DFT-r2SCAN gives V6FeIn (space group Pm-3) a field gradient Vzz (V) of 2.95 ×10²¹ V/m², a field gradient's asymmetry (V) of 0.93, a quadrupole coupling size (V) of 3.70 MHz, a highest NQR line (V) of 0.719 MHz, a field gradient Vzz (Fe) of 0.00 ×10²¹ V/m² and a field gradient Vzz (In) of 0.00 ×10²¹ V/m².